Simulation summary

| crystal | case | functional | remark | lowest principal value of the elastic dipole (positive if it expands the crystal) (charge +1, Fermi level at the valence band top) [eV] | middle principal value of the elastic dipole (positive if it expands the crystal) (charge +1, Fermi level at the valence band top) [eV] | highest principal value of the elastic dipole (positive if it expands the crystal) (charge +1, Fermi level at the valence band top) [eV] |
|---|---|---|---|---|---|---|
| 4H-SiC | H-Si pair (H<sub>i</sub>–Si<sub>C</sub>), most stable geometry for each charge state | DFT-HSE06 | not checked against measurements | 19.7 | 23.7 | 24.9 |